Simulation summary

ZrSiO4 (space group I41/amd), P on Si's site next to interstitial H, charge 0, Cs symmetry by DFT (r2SCAN) => P–H bond length at the defect 1.388 angstrom, total spin moment m_spin 0 μ_B